DFT results

| crystal | case | theory | average length of the bonds undergoing the stretching vibration [Å] | Cartesian IFC between the bonded atoms in the bond direction [eV/Å²] | share of the assigned vibration in the band [%] |
|---|---|---|---|---|---|
| adsorbate-free Ru(0001) | band of the antisymmetric Ru-O stretch of O bonded to C and three Ru (mixed with the skeletal bend at Ru bonded to O and 9 Ru; 2 modes per cell) at the reacting site before the step OMe* → H2C=O* + H* (earlier: OMe is adsorbed alone), cell area 1.0 nm² | r2SCAN+rVV10 | 2.148 | 5.2 | 68 |